First-principles data

Compound	System	Theory	Remark	Core-level O 1s binding-energy shift (relative to its element's mean in the defect-free film) [eV]
InGaZnO4 in the amorphous phase	O atom (of a hydroxyl; neighbours Ga at 1.92 Å (which has 5 O), Zn at 1.98 Å (5 O); H at 0.983 Å; 0.98 Å from the defect) at interstitial H (charge -1; as a hydroxyl; nearest metals Ga at 2.4 Å, Ga at 2.4 Å, Zn at 2.6 Å, Zn at 3.1 Å and Zn at 3.1 Å)	LAK ΔSCF on r2SCAN geometries	a learned potential made the glass; metals trap two of the electrons, and in HSE06 such forms are almost never as stable as charge +1; includes a lasting rearrangement of the glass; without the cell's charged background, about 0.2 eV higher per unit of positive charge	0.42